Simulation summary

1. CuIn4AlO8 in F-43m, neutral O vacancy (next to 1 Cu and 3 In), 28-atom cell, from the pure elements: r²SCAN defect formation energy 3.72 eV
2. FeNiTi2O6 in R3, #146: r²SCAN theoretical band gap 0.23 eV